DFT results

formula & space group & method & enthalpy of formation [eV per atom] & measured \\
\hline
MgAl$_{6}$As$_{4}$Se$_{4}$ & I$\bar{4}$2m, no. 121 & r2SCAN+rVV10 & -0.85 & - \\
GeSb$_{2}$O$_{6}$ & P312, no. 149 & r2SCAN+rVV10 & -1.58 & - \\
Cs$_{3}$K$_{3}$Ba$_{4}$Ta$_{2}$O$_{12}$ & F222, no. 22 & r2SCAN+rVV10 & -2.46 & - \\
Y$_{4}$Hf$_{6}$Ga$_{2}$N$_{5}$ & C2/m, no. 12 & r2SCAN meta-GGA & -1.34 & - \\
NaNb$_{3}$O$_{8}$ & Pmmn, no. 59 & HSE06 hybrid DFT & -2.69 & - \\
LiReO$_{4}$ & I4$_{1}$cd, no. 110 & r2SCAN meta-GGA & -2.00 & LiReO4 (phase not stated): formation enthalpy = -1060.4 kJ/mol (298.15 K) \\
BaSr$_{3}$Ga$_{2}$Nb$_{2}$O$_{12}$ & Ibam, no. 72 & r2SCAN meta-GGA & -2.96 & - \\
MgZn$_{4}$S$_{5}$ & Pmn2$_{1}$, no. 31 & r2SCAN meta-GGA & -1.09 & - \\
Li$_{3}$Zn$_{4}$AsS$_{8}$ & P$\bar{4}$, no. 81 & r2SCAN meta-GGA & -0.91 & - \\
NiCu$_{3}$Al$_{4}$ & Im$\bar{3}$m, no. 229 & r2SCAN meta-GGA & -0.33 & - \\
La$_{4}$Rh$_{3}$ & I$\bar{4}$3d, no. 220 & r2SCAN meta-GGA & -0.74 & - \\
YSc$_{3}$O$_{6}$ & P2$_{1}$/m, no. 11 & r2SCAN meta-GGA & -3.82 & - \\